Calculated properties

Cd₂HgMgSSe₃ (No. 6); PET-OMat-S (machine-learned potential); E_f -0.68 eV/atom
Ti₅Zn (No. 123); r2SCAN meta-GGA; E_f -0.05 eV/atom
LaAlSi₂ (No. 164); SCAN (remark: doubtful: it includes the strain energy of another functional's geometry); E_f -0.55 eV/atom
Sr₃ZnGa₃Si₂ (No. 189); MACE-MPA-0 (machine-learned potential); E_f -0.31 eV/atom
W₆ZnSi (No. 200); DFT (PBEsol); E_f 0.01 eV/atom
Cd₂SiGeP₄ (No. 82); DFT (PBEsol); E_f -0.15 eV/atom
Ti₄AlGe (No. 97); r2SCAN meta-GGA; E_f -0.44 eV/atom
SrZn₂Cl₄F₂ (No. 12); r2SCAN meta-GGA; E_f -2.20 eV/atom
ordered WGe₀.₅Si₁.₅ (No. 123); DFT-LDA; E_f -0.31 eV/atom
NbTaSnSe₆ (No. 156); rVV10; E_f -0.55 eV/atom
Cs₂Pb₂I₂Cl₃Br (No. 38); r2SCAN+SOC; E_f -1.54 eV/atom
Hf₃Si (No. 139); DFT (PBEsol); E_f -0.31 eV/atom
CuCd₂GaSe₄ (No. 121); DFT (PBEsol); E_f -0.49 eV/atom
SrMnIrP₂ (No. 119); r2SCAN meta-GGA; E_f -0.85 eV/atom
ordered Mg₀.₆Cd₀.₄O (No. 12); HSE06 hybrid DFT; E_f -2.02 eV/atom
InGa2AlN2As2 (Pm); HSE06 hybrid DFT; E_f -0.20 eV/atom
KPSSe₂ (No. 71); r2SCAN+SOC; E_f -0.68 eV/atom
Ga₆PAs₄Sb (No. 156); rSCAN; E_f -0.39 eV/atom
ZnSb₂S (No. 160); HSE06+D3(BJ); E_f -0.32 eV/atom
Ba2La2TeS3 (Cm); DFT (PBEsol); E_f -2.02 eV/atom
CsLaTe₂O₈ (No. 164); DFT (PBEsol); E_f -1.59 eV/atom
RbHgBiBr₃Cl₃ (No. 1); MACE-MPA-0 (machine-learned potential); E_f -1.16 eV/atom
ordered AuBr₀.₅I₀.₅ (No. 101); r2SCAN meta-GGA (remark: doubtful: it includes the strain energy of another functional's geometry); E_f -0.22 eV/atom
In3AlP2Sb2 (Pmm2); DFT (PBEsol); E_f -0.13 eV/atom